## Cu_1 on Pd(100)
PBEsol results
nearest-neighbor Pd distance at the saddle point of the minimum-barrier hop: 2.38 Å
h_TS of the easiest hop (zero at the clean surface's outermost atom): 1.85 Å
net Bader charge at the saddle point of the lowest-energy hopping path: 0.21 e
abs(m_s) of the adatom from Hirshfeld partitioning, saddle point of the lowest-barrier hop: 0.00 μ_B

## isolated Mo adatom on one Pd layer pseudomorphic with Ru(0001)
r²SCAN+rVV10 results
remark: functionals disagree on its spin; the added element's arrangement is assumed
nearest-neighbor Pd distance at the saddle point of the minimum-barrier hop: 2.54 Å
h_TS of the easiest hop (zero at the clean surface's outermost atom): 2.09 Å
net Bader charge at the saddle point of the lowest-energy hopping path: 0.61 e
abs(m_s) of the adatom from Hirshfeld partitioning, saddle point of the lowest-barrier hop: 3.92 μ_B

## isolated Ru adatom on one Pd layer pseudomorphic with Mo(110)
r²SCAN+rVV10 results
remark: the added element's arrangement is assumed
nearest-neighbor Pd distance at the saddle point of the minimum-barrier hop: 2.51 Å
h_TS of the easiest hop (zero at the clean surface's outermost atom): 2.01 Å
net Bader charge at the saddle point of the lowest-energy hopping path: 0.18 e
abs(m_s) of the adatom from Hirshfeld partitioning, saddle point of the lowest-barrier hop: 2.88 μ_B